DFT results

crystal & space group & functional & result \\
\hline
RbCu2ZrCl8 (rubidium copper zirconium chloride) & P-1, triclinic & r²SCAN+U+rVV10 & mean Bader basin volume V_Bader of Rb 28.4 Å³; mean Bader basin volume V_Bader of Cu 13.5 Å³; mean Bader basin volume V_Bader of Zr 11.7 Å³; mean Bader basin volume V_Bader of Cl 30.0 Å³ \\
intermetallic CaPtCuAl5 & Imm2, orthorhombic & DFT-r2SCAN & wavelength of the reflectance dip 720 nm; reflectivity at the dip 54 % \\
C30H40Br2O2S2 & P-1, triclinic & r²SCAN+rVV10 shifted to the HSE06 gap & zero-frequency electronic refractive index 1.75; high-frequency dielectric constant ε∞ 3.05; n(589 nm) 1.78; long-wavelength birefringence 0.192; birefringence Δn at 589 nm 0.213; νd 28 \\
Cl4INaPb2 & C2/m, monoclinic & r²SCAN+rVV10 & main component Vzz of the EFG tensor at Na 0.53 ×10²¹ V/m²; η of the EFG at Na 0.16; unsigned quadrupole coupling constant (QCC) of Na 1.33 MHz; frequency of the uppermost Na NQR line 0.667 MHz; main component Vzz of the EFG tensor at Pb 16.0 ×10²¹ V/m²; η of the EFG at Pb 0.32 \\
MgNi4O8 (magnesium nickel oxide) & R-3m, rhombohedral & r²SCAN+U & shear modulus G 76.5 GPa; Young's modulus E 191 GPa; Poisson coefficient 0.25; mass per unit volume 4.81 g/cc; bulk modulus under hydrostatic loading 120 GPa; Ranganathan–Ostoja-Starzewski anisotropy index 1.1 \\
C4H6S3 & P2_1/c, monoclinic & r²SCAN+rVV10 & me* (DOS) 6.1 mₑ; conduction-band effective DOS at 300 K 3.8e+20 per cm³; energy distance from the lowest conduction band to the next 0.00 eV; valence-band hole effective mass 7.9 mₑ; valence-band density-of-states effective mass 11 mₑ; valence-band effective DOS at 300 K 9.5e+20 per cm³ \\
Ra2LuMoO6 (radium lutetium molybdenum oxide) & Immm, orthorhombic & r²SCAN+U & effective mass of holes in the c direction 2.7 mₑ; hole effective mass along the b axis 4.1 mₑ; hole effective mass along [100] 5.6 mₑ \\
Tl2BeSnSe4 (thallium beryllium tin selenide) & I-4, tetragonal & r²SCAN+rVV10 & me* (DOS) 4.0 mₑ; conduction-band effective DOS at 300 K 2e+20 per cm³; energy distance from the lowest conduction band to the next 0.46 eV; valence-band hole effective mass 0.53 mₑ; valence-band density-of-states effective mass 0.84 mₑ; valence-band effective DOS at 300 K 1.9e+19 per cm³ \\
Ag2Cr2PS6 & C2/m & DFT-r2SCAN & formation energy per atom -0.6 eV per atom \\
intermetallic SrCa2Au2 & P4/mbm, tetragonal & DFT-r2SCAN & Fermi-level density of states g(EF) in the presence of SOC 0.81 per eV per atom \\
CFeLaN & P4/nmm, tetragonal & DFT-r2SCAN & fractional change in magnetic moment per fractional change in volume 1.37; bulk modulus under hydrostatic loading 162 GPa \\
KTlMgF4 & I4mm & DFT-r2SCAN & ab-plane effective electron mass 0.41 mₑ \\
intermetallic Ti5Pt4Ga & P4/mmm, tetragonal & DFT-r2SCAN & shear modulus G 96.0 GPa; Young's modulus E 245 GPa; Poisson coefficient 0.28; mass per unit volume 11.7 g/cc; bulk modulus under hydrostatic loading 184 GPa; Ranganathan–Ostoja-Starzewski anisotropy index 0.70 \\
KBa2P5 & Cmc21 & r²SCAN+rVV10 & mean Bader charge on potassium atoms 0.79 e; mean Bader charge on barium atoms 1.35 e; mean Bader charge on phosphorus atoms -0.70 e \\
Na6GaP3 & P-1 & DFT-r2SCAN & mean Bader charge on sodium atoms 0.80 e; mean Bader charge on gallium atoms 0.58 e; mean Bader charge on phosphorus atoms -1.80 e \\
GdIO4W & C2/m, monoclinic & DFT-r2SCAN & effective electron mass at 10° to the a direction 3.5 mₑ; electron effective mass along the b axis 3.8 mₑ; electron effective mass along a direction 10° from the reciprocal axis c* 10 mₑ \\
intermetallic Pd2CuGa6 & P-3m1, trigonal & DFT-r2SCAN & Pd 4d PDOS at EF (states/eV/Pd atom) 0.16; Cu 3d PDOS at EF (states/eV/Cu atom) 0.073; Ga 4s PDOS at EF (states/eV/Ga atom) 0.065; Ga 4p PDOS at EF (states/eV/Ga atom) 0.30 \\
C16H28N6O18P4Zn2 & P-1, triclinic & r²SCAN+rVV10 & minimum H–O interatomic distance 0.98 angstrom; minimum N–H interatomic distance 1.04 angstrom; minimum H–C interatomic distance 1.08 angstrom; minimum C–O interatomic distance 1.25 angstrom; minimum N–C interatomic distance 1.33 angstrom; minimum P–O interatomic distance 1.50 angstrom \\
C16H28Cl2F6P2Pd & P-1, triclinic & r²SCAN with spin–orbit coupling & spin splitting of the valence band 0.00 meV; spin-splitting coefficient αVB 0.00 eV Å; spin-orbit-induced spin splitting in the conduction band 0.00 meV; CB spin-splitting coefficient α 0.00 eV Å \\
Mg2Pt5Si3 (magnesium platinum silicide) & Cmc2_1, orthorhombic & DFT-r2SCAN & V/N 15 A^3/atom \\
intermetallic Ba2Pt3CuGa4 & P-4m2, tetragonal & DFT-r2SCAN & formation energy per atom -0.7 eV per atom \\
thallium dihydrogen arsenate (TlH2AsO4) & Fdd2, orthorhombic & DFT-r2SCAN & minimum H–O interatomic distance 1.03 angstrom; minimum As–O interatomic distance 1.67 angstrom; minimum Tl–O interatomic distance 2.84 angstrom \\
intermetallic YZrZn10 & Pmmm, orthorhombic & DFT-r2SCAN & interband part of Im ε(ω) at a photon energy of 3 eV 19; interband part of Im ε(ω) at a photon energy of 5 eV 9.9 \\
intermetallic MgAu4Zn2In & R-3m, rhombohedral & DFT-r2SCAN & number of electrons in occupied 5p states per In atom 2.8; occupied In 5p band centre relative to EF -4.08 eV \\